Calculated properties

At the r2SCAN+rVV10 level, K4Na3AgCl8 (R-3m) shows a ΔE<sub>hull</sub> of 23 meV/atom, a cohesion energy of 3.31 eV per atom and a crystallographic density D<sub>x</sub> of 2.52 g cm⁻³.

According to r2SCAN+U, KMnCl3 (Pnma) has a bulk modulus B<sub>0</sub> of 34 GPa.

At the r2SCAN shifted to the HSE06 gap level, NaAtO<sub>3</sub> (Pnma) shows a refractive index along the a axis at 589 nm of 2.03, a refractive index n along [010] at λ = 589 nm of 2.23 and a refractive index along the c axis at 589 nm of 2.17.

At the r2SCAN + SOC level, TlTaOI<sub>4</sub> (C2) shows a hole-band spin splitting of 0.00 meV, a valence-band spin-splitting coefficient α of 0.13 eV Å and a conduction-band spin splitting of 0.00 meV.

According to r2SCAN+U shifted to the HSE06 gap, CoTiNbO<sub>6</sub> (P4<sub>2</sub>nm) has a calculated offset of the absorption onset above the band gap of 0.57 eV, an energy at which direct absorption first reaches 10 per micrometre of 3.81 eV, a direct optical absorption coefficient α at λ = 589 nm of 0.00 per μm and an ideal PCE at 0.5 μm absorber thickness (direct transitions only) of 2.6 %.

According to DFT-r2SCAN, NbMoN (P4/nmm) has a V/N of 12.4 Å³ per atom.

At the DFT-r2SCAN level, Li<sub>2</sub>AgBiF<sub>6</sub> (R3) shows an electron effective mass for density of states calculations of 0.87 m₀, an effective density of states for electrons at T = 300 K of 2e+19 cm^-3, a ΔE to next CB of 1.99 eV, an effective mass of holes of 13 m₀, a m*<sub>DOS</sub>,h of 30 m₀ and a valence-band effective DOS at 300 K of 4.1e+21 cm^-3.

According to DFT-r2SCAN, Nb3Mo2Rh (P4/mmm) has an unscreened Drude ħω_p of 4.35 eV, a lowest bare plasma energy over all polarisations of 3.79 eV, a lowest plasmon energy of 11.41 eV, a LSPR quality factor −ε′/ε″ (λ = 633 nm) of 0.33, a solar absorptance at zero transmittance of 33 % and a visible light transmission (VLT) through a 10 nm film of 12 %.